Computed values

Within HSE06+D3, Cd4F8O2Ti (P4/nmm, #129) is found to have an enthalpy of formation of -2.4 eV per atom. Within DFT (r2SCAN), Be2F6Mg (P43212, #96) is found to have an enthalpy of formation of -3.5 eV per atom. Ge3HfSb2TeZr2 (P4/nmm, #129) was studied in r2SCAN+rVV10, where its enthalpy of formation equals -0.7 eV per atom. GaNi3Sb (P-6m2, #187) was studied in DFT (r2SCAN), where its enthalpy of formation equals -0.3 eV per atom. BePt (R-3m, #166) was studied in DFT (r2SCAN), where its enthalpy of formation equals -0.4 eV per atom. When ZnTiO3 (R-3) is measured, the formation enthalpy is -309.1 kcal/mol, or -2.681 eV/atom (298 K). ilmenite-type zinc metatitanate (R-3, #148) was studied in DFT (r2SCAN), where its enthalpy of formation equals -2.7 eV per atom. BrGeH2Si4 (C2/m, #12) was studied in r2SCAN+rVV10, where its enthalpy of formation equals -0.1 eV per atom. Within DFT (r2SCAN), CrIn28Mg3N32 (P1, #1) is found to have an enthalpy of formation of -0.2 eV per atom.